DFT results

1. hydroxylated monoclinic HfO2(001), with 7.6 bridging OH per nm², then modified (added HCl: 7.6 per nm²), recoil ejection of HCl from the surface, non-covalently held HCl with Cl on top, kicked as one body along the outward normal with 0.3624 eV, 1.06 nm² cell, 0 K, one trajectory: r²SCAN molecular dynamics attractive force drawing HCl back to the surface after 38.8 fs 0.20 eV/Å, attractive force drawing HCl back to the surface after 83.8 fs 0.17 eV/Å, attractive force drawing HCl back to the surface after 139.3 fs 0.11 eV/Å